Calculated properties

Compound, Symmetry, Case, Theory, Remark, Result
"a single Mg adatom on TiN(111), with a full layer of NH in the places of the next N", -, -, r2SCAN+rVV10, this method missed its lab check on metal adatoms; an idealized termination, adsorption energy relative to the free atom (negative = bound) -1.668 eV
"In-Ga-Zn oxide (amorphous, 1:2:1 metal atomic ratio)", -, "In atom (bonded to 6 O; 3.89 Å from the defect) at an O vacancy holding two H (charge 0; as two H on metals; the missing O was bonded to 2 Ga and 1 Zn; nearest metals Zn at 1.7 Å, Ga at 1.9 Å, Ga at 2.1 Å, Ga at 3.1 Å and Zn at 3.3 Å)", DFT-r2SCAN, not checked against measurements; a learned potential made the glass; with the core hole its sign may differ, initial-state ΔBE(In 1s) vs. the In mean in the defect-free film -0.16 eV; initial-state indium 1s core-electron binding energy minus that of the same atom without the defect -0.12 eV
wurtzite AlN, P63mc, "Mg on Al's site next to a vacancy of N, charge -1, spin 1/2, about Cs symmetry, nucleus: Al with 3 N at 1.90 Å, with the most spin", DFT-HSE06, the isotropic part lacks core polarization, ²⁷Al isotropic hyperfine coupling constant 413 MHz; axial part b of the aluminum-27 hyperfine interaction (A∥ = A_iso + 2b) 26.7 MHz
a-InGaZnO4 (6.9 OH/nm²), -, "band of the symmetric C-H stretch of CH3 bonded to C (one mode per cell) at the reacting site before the step O-H* + O-ZnEt* → (O)2Zn* + C2H6 (earlier: ZnEt2 binds at O-H and loses Et as C2H6), 1.2 nm² supercell", rev-vdW-DF2, "not checked against measurements; one small patch, and a learned potential made the glass", infrared intensity per cell for polarization perpendicular to the surface 7.3 km/mol